Ta3Sb [Pm-3n] by r2SCAN (remark: doubtful: the average over energy may be far from the value at the Fermi level itself, and can even change the other way) → DOS near E$_F$ (about ±0.2 eV) 0.331 states/eV per atom
AlGa$_3$N$_4$ [Amm2] by MACE-MPA-0 (machine-learned potential) → V/N 11.9 Å^3/atom
Zr$_3$GeAs [Cmcm] by PET-OMAD-S (machine-learned potential) → lowest zone-centre optic mode frequency (negative when imaginary) 64.65 1/cm
ScSeCl [Pmmn], constrained to the ScSCl lattice by r2SCAN+D3(BJ) → K$_0$ 49 GPa